Task: estimate the HSE result for the (110) surface of K2NaCrF6 (Fm-3m) (8.8 Å film).
Answer: surface energy σ 0.48 J m⁻²

Task: estimate the GGA-PBEsol result for the (100) surface of Ti2Si (I4/mcm) (6.1 Å film).
Answer: surface energy σ 2.88 J m⁻²

Q: What does HSE12s give for the (11-20) surface of Co2AgCu (R3m) (5.2 Å film) (remark: doubtful: it includes the strain energy of another functional's geometry)?
A: The surface energy σ is 0.97 J m⁻².

Q: What does HSE give for the (11-20) surface of SrPdP (P63/mmc) (4.1 Å film) (remark: doubtful: it includes the strain energy of another functional's geometry)?
A: The surface energy σ is 0.96 J m⁻².

Task: estimate the MS-PBEl result for the (100) surface of LaIr2Ga2 (P4/nmm) (6.4 Å film) (remark: doubtful: it includes the strain energy of another functional's geometry).
Answer: surface energy σ 1.47 J m⁻²

Task: estimate the r²SCAN+SOC result for the (10-10) surface of ordered Ta0.5Nb0.5W2 (P-3m1) (11.7 Å film) (remark: doubtful: it includes the strain energy of another functional's geometry).
Answer: surface energy σ 3.62 J m⁻²

Task: estimate the GGA-PBEsol result for the (100) surface of GaAl2BN4 (I-4) (4.2 Å film).
Answer: surface energy σ 2.03 J m⁻²

Q: What does HISS give for the (100) surface of Mn2Fe5Al (I4/mmm) (7.7 Å film) (remark: doubtful: it includes the strain energy of another functional's geometry)?
A: The surface energy σ is 0.60 J m⁻².

Task: estimate the HSE result for the (100) surface of Ag2TeI4 (I4/m) (12.0 Å film).
Answer: surface energy σ 0.16 J m⁻²

Q: What does PET-MAD-S 1.6 (machine-learned potential) give for the (100) surface of MoB-type WB (4.7 Å film)?
A: The surface energy σ is 3.79 J m⁻².

Task: estimate the GGA-PBEsol result for the (11-20) surface of BaTa2O6 (P-31m) (8.0 Å film).
Answer: surface energy σ 0.89 J m⁻²

Task: estimate the GGA-PBEsol result for the (110) surface of Ti2Pd2GaBi (I-42d) (4.3 Å film).
Answer: surface energy σ 1.36 J m⁻²

Task: estimate the LDA result for the (101) surface of PdAuAl4 (P4/mmm) (3.4 Å film) (remark: doubtful: it includes the strain energy of another functional's geometry).
Answer: surface energy σ 1.11 J m⁻²

Q: What does GGA-PBEsol give for the (11-20) surface of BaAuO2 (R-3m) (8.4 Å film)?
A: The surface energy σ is 0.38 J m⁻².

Q: What does optB88-vdW give for the (111) surface of IrRh3 (Pm-3m) (10.9 Å film) (remark: doubtful: it includes the strain energy of another functional's geometry)?
A: The surface energy σ is 2.37 J m⁻².

Task: estimate the HSE result for the (110) surface of MgLa2 (P4/mmm) (5.3 Å film) (remark: doubtful: it includes the strain energy of another functional's geometry).
Answer: surface energy σ 0.76 J m⁻²